{"compound": "B4ScTa", "space_group": "Pmmm", "system": "neutral V_Ta center, 24-atom cell", "method": "DFT-PBEsol", "avg. 1NN radial relaxation around the defect (+ outward, − inward) [Å]": 0.009, "displacement d_max of the most displaced host atom [Å]": 0.044}
{"compound": "B2C2Y", "space_group": "P4/mbm", "method": "DFT-PBEsol", "volume per atom [A^3/atom]": 9.9}
{"compound": "InAl2P2As", "space_group": "Imm2", "system": "(100) surface, 8.0 Å film", "method": "DFT-PBE", "remark": "doubtful: it includes the strain energy of another functional's geometry", "γ_surf [J/m2]": 0.72}
{"compound": "In2SSe", "space_group": "P3m1", "system": "2D sheet, 1 layer", "method": "PBE+D3(BJ)", "remark": "doubtful", "E_vac − E_VBM [eV]": 6.29}